When a Sc dopant on a Hf site next to a Lu dopant on a Hf site in m-HfO$_2$ (charge -1, spin 1/2, about C1 symmetry, nucleus: O with 2 Hf at 2.00 to 2.09 Å and 1 Lu at 2.14 Å, 2.88 Å from the atom with the most spin) is calculated with r2SCAN on HSE06 geometries (remark: this charge is never the stable one), the C$_Q$(¹⁷O) is 1.13 MHz and the Voronoi atomic spin population ρ is 0.033 electrons.
When an adatom of vanadium on free-standing monolayer 2H-MoS2 is calculated with r2SCAN+rVV10 + SOC (remark: such values missed their lab check), the transition level ε(+/2+) measured from the VBM is -0.27 eV, the transition level ε(+/2+) measured down from the CBM is 2.00 eV, the charge-state transition energy E(+2/+1) on the absolute vacuum scale is -6.40 eV, the transition level ε(0/+) measured from the VBM is 0.87 eV, the transition level ε(0/+) measured down from the CBM is 0.86 eV and the charge-state transition energy E(+1/0) on the absolute vacuum scale is -5.26 eV.